Calculated properties

m-HfO₂, Sr_Hf, lowest-energy structure taken separately for each charge; HSE (remark: not checked against measurements); shift of the defect formation energy on -1.5% hydrostatic volume change, q = -2, Fermi level pinned at the valence band maximum: 284 meV; shift of the defect formation energy on +1.5% hydrostatic volume change, q = -2, Fermi level pinned at the valence band maximum: -277 meV; change in defect formation energy at -2% biaxial strain in the (001) plane for charge state -2, with the Fermi level at the VBM: 680 meV; change in defect formation energy at +2% biaxial strain in the (001) plane for charge state -2, with the Fermi level at the VBM: -608 meV; formation energy relative to the unstrained crystal at -1% strain under [100] uniaxial stress, charge -2, Fermi energy at the valence band edge: 156 meV; formation energy relative to the unstrained crystal at +1% strain under [100] uniaxial stress, charge -2, Fermi energy at the valence band edge: -163 meV